First-principles data

Task: estimate the SCAN result for the (001) face of AuCuSn2 (Pnnm, No. 58) (8.7 Å thick film).
Answer: density of electronic states g(E) within roughly 0.2 eV on either side of the Fermi level 0.344 states/eV per atom

Q: What does LDA give for a two-dimensional (2D) nanosheet of ZrTe2 (P-3m1, No. 164) (2 ML)?
A: The density of electronic states g(E) within roughly 0.2 eV on either side of the Fermi level is 0.312 states/eV per atom.

Q: What does PBEsol give for the (010) face of MnP-type CrP (6.0 Å thick film) (remark: doubtful)?
A: The density of electronic states g(E) within roughly 0.2 eV on either side of the Fermi level is 0.987 states/eV per atom.

Q: What does PBEsol give for a (110)-oriented film of RuIrSi2 (thickness ≈ 15 Å)?
A: The density of electronic states g(E) within roughly 0.2 eV on either side of the Fermi level is 0.463 states/eV per atom.

Q: What does AM05 give for ordered Na0.5Li0.5Ga4 (C2/m, No. 12)?
A: The density of electronic states g(E) within roughly 0.2 eV on either side of the Fermi level is 0.202 states/eV per atom.

Task: estimate the PBEsol result for hcp Tc.
Answer: density of electronic states g(E) within roughly 0.2 eV on either side of the Fermi level 0.970 states/eV per atom and Fermi velocity averaged over the Fermi surface 5.174 10⁵ m/s

Task: estimate the PBEsol result for the (11-20) face of KPtS6I (P312, No. 149) (9.2 Å thick film) (remark: doubtful: the average over energy may be far from the value at the Fermi level itself, and can even change the other way).
Answer: density of electronic states g(E) within roughly 0.2 eV on either side of the Fermi level 0.437 states/eV per atom

Task: estimate the PBE result for ordered PdGe0.5Si0.5 (P21/m, No. 11).
Answer: density of electronic states g(E) within roughly 0.2 eV on either side of the Fermi level 0.287 states/eV per atom